(101) surface of α-cristobalite SiO2 with a single-silanol density of 4.9 nm⁻², O atom (in CHCuO2; bonded to C and Cu; one of 2 alike) of the adsorbed product of the step O-Cu(hfac)* + HCOOH → O-Cu(O2CH)* + Hhfac (earlier: Cu(hfac)2 binds at O-H and loses hfac as Hhfac), adsorbed at a surface density of 0.61 × 10¹⁴ per cm² by r²SCAN on r²SCAN+rVV10 geometries (remark: the product may have lower forms) => Bader charge on O in the ground state -1.13 e, Bader charge of O with the core hole (hole charge included) -0.68 e, site-resolved O spin moment in the electronic ground state 0.13 μB, O local spin moment in the core-ionized state 0.01 μB, increase in the adsorbate's Bader electron population with the core hole (an overestimate of the charge transfer) 0.28
clean amorphous Al2O3 surface, O atom (bonded to C) of intact adsorbed CO, adsorbed at a surface density of 0.90 × 10¹⁴ per cm² by r²SCAN on r²SCAN+rVV10 geometries (remark: one small patch, and a learned potential made the glass; less sure, as electrons probably drifted into a level that the hole pulls down) => Bader charge of O with the core hole (hole charge included) -0.61 e, increase in the adsorbate's Bader electron population with the core hole (an overestimate of the charge transfer) 0.52
hydroxylated (-111) surface of monoclinic HfO2 with 2.3 terminal and 2.3 bridging OH groups per nm², surface O atom (bonded to Hf, and to Ga of the adsorbate; accepting an H bond from O; level with the adsorbate-free surface's top heavy atom) beside the adsorbed product of the step O-H* + Ga(NMe2)3 → O-Ga(NMe2)2* + HNMe2, adsorbed at a surface density of 0.76 × 10¹⁴ per cm² by r²SCAN on r²SCAN+rVV10 geometries (remark: the product may have lower forms) => Bader charge on O in the ground state -1.27 e, Bader charge of O with the core hole (hole charge included) -0.76 e
adsorbate-free β-Ga2O3(010), surface O atom (bonded to 4 Ga; 1.5 Å below the adsorbate-free surface's top heavy atom) beside reacted BCl3 (split into BCl2 (on Ga and O) and Cl (on Ga)), adsorbed at a surface density of 0.73 × 10¹⁴ per cm² by r²SCAN on r²SCAN+rVV10 geometries (remark: the surface is metastable, as it has a lower form; other products may be lower) => Bader charge on O in the ground state -1.30 e, Bader charge of O with the core hole (hole charge included) -0.82 e